Calculated properties

Formula  Symmetry  Method  Remark  Formation energy referenced to the P-4 phases of In5Ga3N8 and Al5Ga3N8 [meV atom⁻¹]
tetragonal ordered Al0.5In0.125Ga0.375N  #81  SCAN  doubtful: it includes the strain energy of another functional's geometry  16.48
Al3In2Ga3N8  P-4  DFT-PBE  -  39.33